{"formula": "the reaction CH3Br* → CH3* + Br* on Hf/N-terminated HfN(100)", "xc": "RPBE//rev-vdW-DF2", "remark": "no saddle, as the path falls straight to the products; a reactant or product has no intact minimum", "E_max(proposed path) − E(gas-phase reactant) [eV]": -0.16}
{"formula": "the reaction BH3* → BH2* + H* on Ir(211) precovered with 1.6 hfac per nm²", "case": "1.82 nm² cell, hfac: hexafluoroacetylacetonate", "xc": "RPBE//rev-vdW-DF2", "remark": "no saddle, as the path falls straight to the products; a reactant or product has no intact minimum; further bonds break past the saddle", "E_max(proposed path) − E(gas-phase reactant) [eV]": -1.96}